Calculated properties

[r2SCAN+rVV10] rocksalt MgO with 4 Y_Mg and 2 V_Mg per 16 f.u., lowest-energy config. found, stress = 0, SG C2, pseudocubic a ≤ b ≤ c (remark: not checked against measurements; includes local shifts around the defects): average a-axis polar displacement of magnesium atoms = 0.000 Å, mean Mg polar displacement ⟨ub⟩ = 0.005 Å, avg. Mg polar shift ∥ c = 0.005 Å, ionic contribution to the polarization based on formal charges = 0.2 μC/cm²